Simulation summary

## GePtS3Se (space group Pm, monoclinic)
SCAN+rVV10 results
electron effective mass: 0.80 electron masses

## Pb2SSnTe2 (space group I4/mmm, tetragonal)
r²SCAN results
electron effective mass: 0.21 electron masses

## AgAuCdO2 (space group C2/c)
r²SCAN results
electron effective mass: 1.07 electron masses

## CuGaSi2O6 (space group R3), -2% biaxial strain in the (0001) plane
DFT-LDA results
electron effective mass: 0.39 electron masses

## W2MoSe6 (space group P-6m2), at 0.5 GPa
GFN1-xTB (tight binding) results
remark: doubtful
electron effective mass: 0.87 electron masses

## Cl6Cs2HgPb (space group Fm-3m, cubic), -1.2% [111] uniaxial strain
TASK results
remark: doubtful
electron effective mass: 0.31 electron masses

## C2H6N10O2 (space group P-1), at 3 GPa
DFT-LDA results
electron effective mass: 2.97 electron masses

## CoCr2O6Sn (space group R3, rhombohedral)
r²SCAN results
remark: doubtful
electron effective mass: 1.93 electron masses